1. monoclinic Ba2BiSbO6, N_{O} center, 8j site at (0.03, 0.27, 0.3): r²SCAN with HSE06 band edges acceptor ionization energy (0/1-) 0.69 eV, (0/1-) acceptor level below the conduction band 2.12 eV
2. hexagonal WSi2 (space group P6222, hexagonal), C_{Si} center: r²SCAN with HSE06 band edges (2-/4-) transition level above the valence band 0.23 eV, (2-/4-) transition level below the conduction band 0.20 eV